Calculated properties

- Nb3SiN (Cmcm, No. 63), (110) facet, d_slab = 6.3 Å: r2SCAN+rVV10+SOC electron work function 3.93 eV